GaAlPAs (P3m1), neutral Al-on-P antisite, 36-atom cell
functional: AK13
remark: doubtful
net spin moment of the cell: 2.026 μB

wurtzite-stannite Ag2HgSnSe4, Mo on the Ag site, 1 out of 8
functional: DFT-LDA
remark: doubtful: the moment doesn't fit the electron count, so bands are partly filled on this k-mesh
net spin moment of the cell: 0.814 μB
largest spin moment on one atom: 0.453 μB

cubic Hf3N4 (I-43d), neutral interstitial N, periodic cell with 28 atoms
functional: optB88-vdW
net spin moment of the cell: 0.998 μB
largest spin moment on one atom: 0.239 μB

MgCu2SiS4 (Pmn21), Rh substituting for Cu, 1 in 8
functional: r2SCAN+rVV10
net spin moment of the cell: 2 μB
largest spin moment on one atom: 1.135 μB

orthorhombic GdCrO3, F on the O site (4-fold site), 1 out of 24
functional: r2SCAN meta-GGA
remark: not the ground state
net spin moment of the cell: 81 μB
largest spin moment on one atom: 6.934 μB

ε-MoO3, Pt on the Mo site, doped with 25% platinum
functional: SCAN
net spin moment of the cell: 2 μB
largest spin moment on one atom: 0.901 μB

ThIn2PbTe4 (P2/m), Br on the Te site (next to 3 In, 2 Pb and 1 Th), 1 out of 16
functional: r2SCAN meta-GGA
remark: doubtful: the moment doesn't fit the electron count, so bands are partly filled on this k-mesh
net spin moment of the cell: 0.833 μB
largest spin moment on one atom: 0.140 μB

H6PNO4 (I-42d), C on the N site, 1 out of 4
functional: PBE0
net spin moment of the cell: 1 μB
largest spin moment on one atom: 0.227 μB

TlGaF6 (R-3), Si on the Ga site, 1 out of 4
functional: PBEsol+D3(BJ)
remark: doubtful
net spin moment of the cell: 0.346 μB
largest spin moment on one atom: 0.041 μB

Sn3PtS4Se4 (P3m1), neutral Pt vacancy, 48-atom cell
functional: rVV10
remark: doubtful: the moment doesn't fit the electron count, so bands are partly filled on this k-mesh
net spin moment of the cell: 1.045 μB
largest spin moment on one atom: 0.113 μB

epsilon-InSe, Al on the Se site (site 1 of 2), 1 out of 16
functional: rVV10
remark: doubtful: the moment doesn't fit the electron count, so bands are partly filled on this k-mesh
net spin moment of the cell: 0.556 μB
largest spin moment on one atom: 0.109 μB

NaHf2VF11 (C2/m), neutral F vacancy defect (site 1 of 5), periodic cell with 30 atoms
functional: r2SCAN+D3(BJ)
net spin moment of the cell: 7 μB
largest spin moment on one atom: 2.414 μB

Ge2Si (P31m), neutral Ge vacancy defect (next to 4 Ge), periodic cell with 36 atoms
functional: AK13
remark: doubtful: the moment doesn't fit the electron count, so bands are partly filled on this k-mesh
net spin moment of the cell: 0.501 μB
largest spin moment on one atom: 0.163 μB

Bi2FeAlO6 (R-3), neutral Al-on-Fe antisite, 40-atom cell
functional: MVS
remark: not the ground state
net spin moment of the cell: 14.99 μB
largest spin moment on one atom: 4.132 μB

AmO2 (Fm-3m), N substituting for O, 1 in 16
functional: GGA-PBEsol
net spin moment of the cell: 39 μB
largest spin moment on one atom: 4.704 μB

GeSi5 (R3), neutral Si vacancy defect (site 5 of 6), periodic cell with 48 atoms
functional: HSE06 hybrid DFT
remark: doubtful
net spin moment of the cell: 0.249 μB
largest spin moment on one atom: 0.023 μB